Calculated properties

Formula, Space group, System, Functional, Calculated VBM–CBM gap [eV]
Mo3PtSeS3Te4, R3m, -, r2SCAN, 0.00
LaZnAl, C2/m, "(110) facet, 7.9 Å film", HSE06, 0.00
MgHgSe2, I-42d, "(110) facet, 6.4 Å film", HSE06, 2.42
TaRh6Pt5, Cmmm, -, HSE06, 0.00
NiCu2Sn4, C2/m, "(010) facet, 6.2 Å film", HSE06, 0.00
ZrTiPd2, P4/mmm, "(110) surface, 13.0 Å film", HSE06, 0.00
RuIrCuAl, P4mm, "(110) facet, 8.1 Å film", PBEsol, 0.00
Ta3W4Mo, P4/mmm, "(110) facet, 6.8 Å film", HSE06, 0.00